DFT results

| formula | space group | system | functional | remark | result |
|---|---|---|---|---|---|
| bare W(110) surface | - | surface W atom (bonded to H and 10 W, and to Si of the adsorbate; level with the adsorbate-free surface's top heavy atom; one of 3 alike) beside intact adsorbed SiH4, coverage 0.88 per nm² | r2SCAN on r2SCAN+rVV10 geometries | partly dissociated, with a bond stretched by over 18%; at best metastable, as a reacted form is lower | Bader charge of W (ground state) 0.16 e; Bader charge of W (with the core hole, counting its charge) -0.49 e |
| β-Si3N4(0001) slab terminated by 6.0 NH2 and 6.0 NH per square nanometer of surface | - | W atom (in a molecule with no bond to the surface; bonded to 4 N) of intact adsorbed W(NtBu)2(NMe2)2, coverage 0.67 per nm² | r2SCAN on r2SCAN+rVV10 geometries | - | Bader charge of W (ground state) 2.41 e; Bader charge of W (with the core hole, counting its charge) 2.14 e; adsorbate's gain of Bader electrons with the core hole (which overstates the charge transfer) 0.05 |
| 2H-WSe2 | P6_3/mmc | complex of rhenium substituting for tungsten and interstitial hydrogen, 2H polytype, at the measured lattice, charge 0, atom: W with 1 H at 1.81 Å and 6 Se at 2.52 to 2.58 Å, 1.8 Å from the defect | DFT (r2SCAN) | - | Bader charge of W (ground state) 1.17 e; change in the Bader charge of W (from the perfect crystal) 0.09 e |
| W interstitial in a-Al3O3N | - | charge +1, mean over cells' lowest sites | DFT (r2SCAN) | a learned potential made the glass | Bader charge of W 0.66 e; net spin moment 3 μB |